HSE06 on r2SCAN geometries gives an O atom (bonded to 1 In, 1 Ga and 2 Zn; 3.95 Å from the defect) at an O vacancy holding one H (charge +1; as H on metal; the missing O was bonded to 1 In, 1 Ga and 2 Zn; nearest metals Ga at 1.9 Å, Zn at 2.3 Å, Zn at 2.4 Å, In at 2.5 Å and Zn at 3.2 Å) in InGaZnO4 with an amorphous structure (remark: such values missed their lab check; a learned potential made the glass; the sign means little, as η is near 1) a ¹⁷O quadrupolar coupling constant C_Q of 3.29 MHz.